[r2SCAN meta-GGA] CuPd₆Sb in #123: field gradient Vzz (Cu) = 1.02 ×10²¹ V/m², field gradient's asymmetry (Cu) = 0.00, quadrupole coupling size (Cu) = 5.41 MHz, highest NQR line (Cu) = 2.71 MHz, field gradient Vzz (Sb) = -2.20 ×10²¹ V/m², field gradient's asymmetry (Sb) = 0.00
[r2SCAN+rVV10] GaSbCl6 in P21/c: field gradient Vzz (Ga) = -5.06 ×10²¹ V/m², field gradient's asymmetry (Ga) = 0.36, quadrupole coupling size (Ga) = 20.9 MHz, highest NQR line (Ga) = 10.7 MHz, field gradient Vzz (Sb) = 31.8 ×10²¹ V/m², field gradient's asymmetry (Sb) = 0.98
[r2SCAN+rVV10] C₂₆H₂₀FeN₁₀O₄S₂ in #2: field gradient Vzz (Fe) = 22.0 ×10²¹ V/m², field gradient's asymmetry (Fe) = 0.38, field gradient Vzz (S) = 20.2 ×10²¹ V/m², field gradient's asymmetry (S) = 0.03, quadrupole coupling size (S) = 34.0 MHz, highest NQR line (S) = 17.0 MHz
[r2SCAN meta-GGA] HfK₂N₄U in #10: field gradient Vzz (U) = 69.6 ×10²¹ V/m², field gradient's asymmetry (U) = 0.36, field gradient Vzz (Hf) = 19.0 ×10²¹ V/m², field gradient's asymmetry (Hf) = 0.74, quadrupole coupling size (Hf) = 1548 MHz, highest NQR line (Hf) = 312 MHz
[r2SCAN+U] BaInO₆SrW in #15: field gradient Vzz (Ba) = 3.14 ×10²¹ V/m², field gradient's asymmetry (Ba) = 0.94, quadrupole coupling size (Ba) = 17.9 MHz, highest NQR line (Ba) = 10.2 MHz, field gradient Vzz (Sr) = -6.77 ×10²¹ V/m², field gradient's asymmetry (Sr) = 0.54
[r2SCAN+rVV10] K3Ce3SnSe8 in R-3m: field gradient Vzz (K) = -1.37 ×10²¹ V/m², field gradient's asymmetry (K) = 0.15, quadrupole coupling size (K) = 1.99 MHz, highest NQR line (K) = 1.00 MHz, field gradient Vzz (Sn) = -1.53 ×10²¹ V/m², field gradient's asymmetry (Sn) = 0.00
[r2SCAN meta-GGA] B20 RhSi in P213: field gradient Vzz (Rh) = 2.27 ×10²¹ V/m², field gradient's asymmetry (Rh) = 0.00, field gradient Vzz (Si) = -1.29 ×10²¹ V/m², field gradient's asymmetry (Si) = 0.00
[r2SCAN meta-GGA] C₂Hf₄PZn in #187: field gradient Vzz (P) = -0.23 ×10²¹ V/m², field gradient's asymmetry (P) = 0.00
[r2SCAN+rVV10] AgLaSSe in #166: field gradient Vzz (Se) = -1.02 ×10²¹ V/m², field gradient's asymmetry (Se) = 0.00, field gradient Vzz (S) = 0.24 ×10²¹ V/m², field gradient's asymmetry (S) = 0.00, quadrupole coupling size (S) = 0.408 MHz, highest NQR line (S) = 0.204 MHz
[r2SCAN meta-GGA] Ag₂AuY₃ in #123: field gradient Vzz (Ag) = 0.92 ×10²¹ V/m², field gradient's asymmetry (Ag) = 0.00
[r2SCAN meta-GGA] CoP₂RuY in #119: field gradient Vzz (Y) = -2.31 ×10²¹ V/m², field gradient's asymmetry (Y) = 0.00, field gradient Vzz (Co) = -2.70 ×10²¹ V/m², field gradient's asymmetry (Co) = 0.00, quadrupole coupling size (Co) = 27.4 MHz, highest NQR line (Co) = 5.88 MHz
[r2SCAN+rVV10] Ba₈SSe₃Te₄ in #166: field gradient Vzz (Se) = -1.45 ×10²¹ V/m², field gradient's asymmetry (Se) = 0.37, field gradient Vzz (S) = -0.57 ×10²¹ V/m², field gradient's asymmetry (S) = 0.00, quadrupole coupling size (S) = 0.955 MHz, highest NQR line (S) = 0.477 MHz
[r2SCAN meta-GGA] AuCuSc in #107: field gradient Vzz (Sc) = 0.00 ×10²¹ V/m², field gradient Vzz (Cu) = -1.98 ×10²¹ V/m², field gradient's asymmetry (Cu) = 0.00, quadrupole coupling size (Cu) = 10.5 MHz, highest NQR line (Cu) = 5.26 MHz
[r2SCAN meta-GGA] Cu₃Ge₄InLa₂ in #115: field gradient Vzz (La) = 5.09 ×10²¹ V/m², field gradient's asymmetry (La) = 0.52, quadrupole coupling size (La) = 25.3 MHz, highest NQR line (La) = 5.28 MHz, field gradient Vzz (In) = -5.99 ×10²¹ V/m², field gradient's asymmetry (In) = 0.00
[r2SCAN meta-GGA] Sc3Pd2Ga3 in P-62m: field gradient Vzz (Sc) = 2.52 ×10²¹ V/m², field gradient's asymmetry (Sc) = 0.47, quadrupole coupling size (Sc) = 13.4 MHz, highest NQR line (Sc) = 2.81 MHz, field gradient Vzz (Pd) = 10.3 ×10²¹ V/m², field gradient's asymmetry (Pd) = 0.00
[r2SCAN meta-GGA] Ge₂IrMnSr in #119: field gradient Vzz (Sr) = -3.48 ×10²¹ V/m², field gradient's asymmetry (Sr) = 0.17, quadrupole coupling size (Sr) = 25.7 MHz, highest NQR line (Sr) = 4.27 MHz, field gradient Vzz (Mn) = 1.18 ×10²¹ V/m², field gradient's asymmetry (Mn) = 0.58
[r2SCAN+U+rVV10] Cl₈Fe₂Hg in #12: field gradient Vzz (Fe) = -4.86 ×10²¹ V/m², field gradient's asymmetry (Fe) = 0.50
[r2SCAN meta-GGA] AlO₈Sr₄Ta in #65: field gradient Vzz (Al) = -0.74 ×10²¹ V/m², field gradient's asymmetry (Al) = 0.01, quadrupole coupling size (Al) = 2.64 MHz, highest NQR line (Al) = 0.791 MHz, field gradient Vzz (Ta) = 9.96 ×10²¹ V/m², field gradient's asymmetry (Ta) = 0.12
[r2SCAN+rVV10] C₁₂H₁₆B₂CaO₆ in #2: field gradient Vzz (Ca) = -1.76 ×10²¹ V/m², field gradient's asymmetry (Ca) = 0.36, quadrupole coupling size (Ca) = 1.73 MHz, highest NQR line (Ca) = 0.366 MHz
[r2SCAN+rVV10] FrRb2I3 in P-3m1: field gradient Vzz (Fr) = -7.53 ×10²¹ V/m², field gradient's asymmetry (Fr) = 0.00, field gradient Vzz (Rb) = 0.51 ×10²¹ V/m², field gradient's asymmetry (Rb) = 0.00, quadrupole coupling size (Rb) = 1.66 MHz, highest NQR line (Rb) = 0.828 MHz
[r2SCAN meta-GGA] CuGa₅Sc in #123: field gradient Vzz (Sc) = -0.86 ×10²¹ V/m², field gradient's asymmetry (Sc) = 0.00, quadrupole coupling size (Sc) = 4.58 MHz, highest NQR line (Sc) = 0.982 MHz, field gradient Vzz (Cu) = 0.43 ×10²¹ V/m², field gradient's asymmetry (Cu) = 0.00
[r2SCAN meta-GGA] GaH₃Na in #14: field gradient Vzz (Na) = 0.38 ×10²¹ V/m², field gradient's asymmetry (Na) = 0.59, quadrupole coupling size (Na) = 0.966 MHz, highest NQR line (Na) = 0.510 MHz, field gradient Vzz (Ga) = -4.44 ×10²¹ V/m², field gradient's asymmetry (Ga) = 0.86
[r2SCAN meta-GGA] K₃O₆RbTe₂ in #150: field gradient Vzz (Rb) = -5.36 ×10²¹ V/m², field gradient's asymmetry (Rb) = 0.00, quadrupole coupling size (Rb) = 17.3 MHz, highest NQR line (Rb) = 8.65 MHz, field gradient Vzz (Te) = -38.4 ×10²¹ V/m², field gradient's asymmetry (Te) = 0.00
[r2SCAN meta-GGA] NaTlSnF6 in P312: field gradient Vzz (Sn) = 1.95 ×10²¹ V/m², field gradient's asymmetry (Sn) = 0.00, field gradient Vzz (F) = 10.8 ×10²¹ V/m², field gradient's asymmetry (F) = 0.12
[r2SCAN meta-GGA] Rh₂WZn in #123: field gradient Vzz (W) = 2.60 ×10²¹ V/m², field gradient's asymmetry (W) = 0.00, field gradient Vzz (Rh) = 4.14 ×10²¹ V/m², field gradient's asymmetry (Rh) = 0.00, field gradient Vzz (Zn) = 0.04 ×10²¹ V/m², field gradient's asymmetry (Zn) = 0.00
[r2SCAN meta-GGA] LaYRh4Ge4 in P4/mmm: field gradient Vzz (La) = -7.20 ×10²¹ V/m², field gradient's asymmetry (La) = 0.00, quadrupole coupling size (La) = 35.9 MHz, highest NQR line (La) = 7.68 MHz, field gradient Vzz (Y) = -3.19 ×10²¹ V/m², field gradient's asymmetry (Y) = 0.00
[r2SCAN meta-GGA] CeCs₂O₁₂Te₃ in #166: field gradient Vzz (Cs) = -2.53 ×10²¹ V/m², field gradient's asymmetry (Cs) = 0.00, quadrupole coupling size (Cs) = 0.210 MHz, highest NQR line (Cs) = 0.045 MHz, field gradient Vzz (Ce) = -20.9 ×10²¹ V/m², field gradient's asymmetry (Ce) = 0.00
[r2SCAN+rVV10] CsInRb₂Sb₂ in #72: field gradient Vzz (Cs) = -13.7 ×10²¹ V/m², field gradient's asymmetry (Cs) = 0.14, quadrupole coupling size (Cs) = 1.14 MHz, highest NQR line (Cs) = 0.243 MHz, field gradient Vzz (Rb) = -5.49 ×10²¹ V/m², field gradient's asymmetry (Rb) = 0.56
[r2SCAN meta-GGA] W3TeO12 in P1: field gradient Vzz (Te) = -1.08 ×10²¹ V/m², field gradient's asymmetry (Te) = 0.28
[r2SCAN+rVV10] C₁₂H₁₃NO₅ in #2: field gradient Vzz (N) = -3.01 ×10²¹ V/m², field gradient's asymmetry (N) = 0.95, quadrupole coupling size (N) = 1.49 MHz, highest NQR line (N) = 1.47 MHz
[r2SCAN meta-GGA] Ca₄N₈Pu₃Ru in #166: field gradient Vzz (Ru) = -7.81 ×10²¹ V/m², field gradient's asymmetry (Ru) = 0.00, quadrupole coupling size (Ru) = 86.9 MHz, highest NQR line (Ru) = 26.1 MHz
[r2SCAN meta-GGA] AgAu₂Zn₄ in #11: field gradient Vzz (Ag) = 5.59 ×10²¹ V/m², field gradient's asymmetry (Ag) = 0.63